Computed values

## ZrO₂ in the polar orthorhombic Pca2_1 structure with Al replacing 6.25% and Si replacing 3.12% of the cations, charge-balanced by vacancies on 1.56% of the O sites, zero pressure, one Zr₂₉Al₂SiO₆₃ SQS
r2SCAN+rVV10 results
remark: not checked against measurements; the polar phase is strongly distorted
cell length a: 5.260 Å
unit-cell parameter b: 5.015 Å
cell parameter c: 5.058 Å

## CaZn5 [P6/mmm]
r2SCAN meta-GGA results
cell length a: 5.316 Å
cell parameter along the c axis: 4.175 Å
measured: a = 5.416, c = 4.191 Å (CaZn5 type)

## HfO₂ (polar orthorhombic Pca2₁) doped with Ca on 3.12% of the cation sublattice and charge-balanced by vacancies on 1.56% of O sites, (111) film, in-plane biaxial strain -1%, a single quasi-random Hf₃₁CaO₆₃ configuration
r2SCAN+rVV10 results
remark: not checked against measurements
cell length a: 5.212 Å
unit-cell parameter b: 5.005 Å
cell parameter c: 5.047 Å

## 4-formula-unit SrTiO₃ perovskite supercell with 1 Ba substituted for Sr, (110) film biaxially strained by +2%, Pm structure, pseudo-cubic cell with a ≤ b
r2SCAN+rVV10 results
remark: not checked against measurements; for one orientation of the dopants
a-axis length: 3.944 Å
b lattice parameter: 3.944 Å
unit-cell edge length c: 4.003 Å
V_f.u.: 62.25 Å³
mean interoctahedral B–X–B bond angle: 172.4 deg
largest deviation of α, β or γ from 90°: 1.7 deg

## Zr-doped layered hexagonal AlN with charge-compensating cation vacancies (Zr on 18.8%, vacancies on 6.25% of cation sites), layers held flat, zero pressure, one Al₃₆Zr₉N₄₈ SQS
r2SCAN+rVV10 results
remark: not checked against measurements
cell length a: 3.383 Å
cell parameter c: 4.300 Å

## wz-Al₀.₇₅Sc₀.₂₅N with a cation-site Y concentration of 12.5%, zero pressure, one Al₃₀Sc₁₂Y₆N₄₈ SQS
r2SCAN meta-GGA results
remark: not checked against measurements
cell length a: 3.324 Å
cell parameter c: 5.046 Å

## polar Pca2₁ Hf₀.₅Zr₀.₅O₂ with cation-site fractions of 6.25% Y and 6.25% Ta, zero pressure, one Hf₁₄Zr₁₄Y₂Ta₂O₆₄ SQS
r2SCAN meta-GGA results
remark: not checked against measurements
cell length a: 5.273 Å
unit-cell parameter b: 5.061 Å
cell parameter c: 5.089 Å

## a (100) superlattice of rutile TiO2 and SnO2, 2 and 1 cation planes in turn, stress-free, space group Pnn2, the ideal rutile cell's axes
r2SCAN+rVV10 results
remark: not checked against measurements; the rutile cell can't hold a distortion that may lower it
a-axis length: 4.648 Å
b lattice parameter: 4.644 Å
unit-cell edge length c: 3.035 Å
V_f.u.: 32.76 Å³

## Mg/Si co-doped zinc-blende GaN (4.17% Mg and 4.17% Si, as fractions of cation sites), zero pressure, one Ga₄₄Mg₂Si₂N₄₈ SQS
DFT (PBEsol) results
remark: not checked against measurements
cell length a: 4.492 Å

## wurtzite AlN with Mg on 8.33% of the cation sites and Si on 8.33% of the cation sites, (0001) film at +3% biaxial strain, one quasi-random Al40Mg4Si4N48 cell
DFT-LDA results
remark: not checked against measurements
cell length a: 3.187 Å
cell parameter c: 4.848 Å

## wurtzite Al0.75Sc0.25N with B on 8.33% of the cation sites, (0001) film at -3% biaxial strain, one quasi-random Al32Sc12B4N48 cell
r2SCAN+rVV10 results
remark: not checked against measurements
cell length a: 3.110 Å
cell parameter c: 5.095 Å

## L12 Al3Sc [Pm-3m]
RPBE results
cell length a: 4.138 Å
measured: a = 4.1 Å (Cu3Au type)